First-principles data

MgRh₄Zn₈ in #139 / r²SCAN / imaginary part of the interband dielectric function at 3 eV: 7.7 / imaginary part of the interband dielectric function at 5 eV: 8.6
NaSiP in #63 / r²SCAN / imaginary part of the interband dielectric function at 0.5 eV: 23 / imaginary part of the interband dielectric function at 0.75 eV: 6.6 / imaginary part of the interband dielectric function at 1 eV: 1.9 / imaginary part of the interband dielectric function at 1.25 eV: 1.2 / imaginary part of the interband dielectric function at 1.5 eV: 0.76 / imaginary part of the interband dielectric function at 2 eV: 1.3
Sc6CBi2 in Fm-3m / r²SCAN / imaginary part of the interband dielectric function at 0.5 eV: 69 / imaginary part of the interband dielectric function at 0.75 eV: 37 / imaginary part of the interband dielectric function at 1 eV: 21 / imaginary part of the interband dielectric function at 1.25 eV: 16 / imaginary part of the interband dielectric function at 1.5 eV: 13 / imaginary part of the interband dielectric function at 2 eV: 10
Mg5Zn3 in C2/m / r²SCAN / imaginary part of the interband dielectric function at 3 eV: 3.8 / imaginary part of the interband dielectric function at 5 eV: 0.98
Sr4AgZn3 in Pmm2 / r²SCAN / imaginary part of the interband dielectric function at 3 eV: 3.8 / imaginary part of the interband dielectric function at 5 eV: 2.7
Rh₅Pt₃ in #65 / r²SCAN / imaginary part of the interband dielectric function at 0.5 eV: 115 / imaginary part of the interband dielectric function at 0.75 eV: 71 / imaginary part of the interband dielectric function at 1 eV: 56 / imaginary part of the interband dielectric function at 1.25 eV: 47 / imaginary part of the interband dielectric function at 1.5 eV: 40 / imaginary part of the interband dielectric function at 2 eV: 27
HfTiMn₂ in #123 / r²SCAN / imaginary part of the interband dielectric function at 3 eV: 14 / imaginary part of the interband dielectric function at 5 eV: 10
LaPdPt₂ in #123 / r²SCAN / imaginary part of the interband dielectric function at 0.5 eV: 3.7 / imaginary part of the interband dielectric function at 0.75 eV: 3.9 / imaginary part of the interband dielectric function at 1 eV: 2.5 / imaginary part of the interband dielectric function at 1.25 eV: 2.6 / imaginary part of the interband dielectric function at 1.5 eV: 8.0 / imaginary part of the interband dielectric function at 2 eV: 22
Pd₄AuBi in #12 / r²SCAN / imaginary part of the interband dielectric function at 0.5 eV: 64 / imaginary part of the interband dielectric function at 0.75 eV: 62 / imaginary part of the interband dielectric function at 1 eV: 48 / imaginary part of the interband dielectric function at 1.25 eV: 36 / imaginary part of the interband dielectric function at 1.5 eV: 27 / imaginary part of the interband dielectric function at 2 eV: 17
NaCl3 in Pm-3n / r²SCAN / imaginary part of the interband dielectric function at 3 eV: 0.39 / imaginary part of the interband dielectric function at 5 eV: 0.01
LaRuIrB2 in I-4m2 / r²SCAN / imaginary part of the interband dielectric function at 3 eV: 12 / imaginary part of the interband dielectric function at 5 eV: 8.9
SrLaPd₂In₄ in #38 / r²SCAN / imaginary part of the interband dielectric function at 3 eV: 11 / imaginary part of the interband dielectric function at 5 eV: 5.8
SrMg₂In₂ in #139 / r²SCAN / imaginary part of the interband dielectric function at 3 eV: 14 / imaginary part of the interband dielectric function at 5 eV: 3.0
Hf₂TiIn in #123 / r²SCAN / imaginary part of the interband dielectric function at 0.5 eV: 72 / imaginary part of the interband dielectric function at 0.75 eV: 64 / imaginary part of the interband dielectric function at 1 eV: 49 / imaginary part of the interband dielectric function at 1.25 eV: 33 / imaginary part of the interband dielectric function at 1.5 eV: 26 / imaginary part of the interband dielectric function at 2 eV: 24
Y₂Bi₂O in #12 / r²SCAN+rVV10 / imaginary part of the interband dielectric function at 3 eV: 13 / imaginary part of the interband dielectric function at 5 eV: 8.2
NiRu2Al3 in P4/mmm / r²SCAN / imaginary part of the interband dielectric function at 3 eV: 8.6 / imaginary part of the interband dielectric function at 5 eV: 7.2
DyZn₂ in #74 / r²SCAN / imaginary part of the interband dielectric function at 3 eV: 8.2 / imaginary part of the interband dielectric function at 5 eV: 8.7
TiMoN₂ in #123 / r²SCAN / imaginary part of the interband dielectric function at 3 eV: 4.0 / imaginary part of the interband dielectric function at 5 eV: 6.6
CaNiSi3 in I4mm / r²SCAN / imaginary part of the interband dielectric function at 3 eV: 19 / imaginary part of the interband dielectric function at 5 eV: 9.5
CaGaSn₂ in #123 / r²SCAN / imaginary part of the interband dielectric function at 0.5 eV: 125 / imaginary part of the interband dielectric function at 0.75 eV: 49 / imaginary part of the interband dielectric function at 1 eV: 40 / imaginary part of the interband dielectric function at 1.25 eV: 38 / imaginary part of the interband dielectric function at 1.5 eV: 35 / imaginary part of the interband dielectric function at 2 eV: 24
Y₂ScZn in #44 / r²SCAN / imaginary part of the interband dielectric function at 3 eV: 9.7 / imaginary part of the interband dielectric function at 5 eV: 5.3
CaPtIn₃ in #107 / r²SCAN / imaginary part of the interband dielectric function at 3 eV: 14 / imaginary part of the interband dielectric function at 5 eV: 4.2
Dy₇Ir₂Te₂ in #44 / r²SCAN / imaginary part of the interband dielectric function at 0.5 eV: 50 / imaginary part of the interband dielectric function at 0.75 eV: 35 / imaginary part of the interband dielectric function at 1 eV: 31 / imaginary part of the interband dielectric function at 1.25 eV: 27 / imaginary part of the interband dielectric function at 1.5 eV: 19 / imaginary part of the interband dielectric function at 2 eV: 12
La₂CuGa₃Al₄ in #115 / r²SCAN / imaginary part of the interband dielectric function at 3 eV: 21 / imaginary part of the interband dielectric function at 5 eV: 8.0